LiScAuAl in F4̄3m was studied in LDA, where its volume equals 15.7 Å³/atom.

RbHgGaF₆ in P312 was studied in r²SCAN, where its calculated smallest direct gap equals 3.789 eV.

Sc₃RhNi₂ in P4/mmm was studied in r²SCAN, where its volume equals 15.9 Å³/atom.

Within r²SCAN, Sr₂AgO₂Cl in R3̄m is found to have a calculated band gap of 3.27 eV.